First-principles data

| Crystal | Symmetry | Case | Functional | Remark | Result |
|---|---|---|---|---|---|
| HfSnO4 | I41/amd | - | MACE-MPA-0 (machine-learned potential) | - | cell volume per atom 13.4 Å³ per atom |
| Bi2Ca3Ba3SbH3 | #155 | - | GGA-PBEsol | - | theoretical E_g (direct) 0.584 eV |
| Lu4SnC2Bi | #187 | - | r²SCAN | - | minimum optical phonon frequency ω_min at the Γ point (imaginary modes negative) 38.58 cm-1 |
| Mo3W5 | Pmm2 | - | HSE | - | theoretical energy gap 0.00 eV |
| SrCuGe | I41md | - | HSEsol | - | near-Fermi-level density of states (DOS, window half-width ≈ 0.2 eV) 0.382 states/eV per atom |
| GaZnZr4 | #97 | - | r²SCAN | - | intrinsic resistivity at 300 K 55.2 micro-ohm cm |
| Zn3HfIn2 | #123 | - | WC | - | theoretical energy gap 0.00 eV |
| L12 Pt3Ag | Pm-3m | +2% uniaxial strain along [110], other dimensions held | HSE | - | theoretical energy gap 0.00 eV |
| HfNi4Pt | F-43m | - | SevenNet-l3i5 (machine-learned potential) | - | cell volume per atom 12.8 Å³ per atom |
| In3BAsSb3 | #6 | - | MACE-MPA-0 (machine-learned potential) | without LO-TO splitting | highest Γ-point phonon frequency 423 cm-1 |
| wurtzite AlSb | P63mc | +1.5% biaxial strain in the (0001) plane | r²SCAN | - | out-of-plane strain normal to (0001) -0.626 % |
| TaZrSi | #139 | - | PET-OMAD-S (machine-learned potential) | without LO-TO splitting | highest Γ-point phonon frequency 342 cm-1 |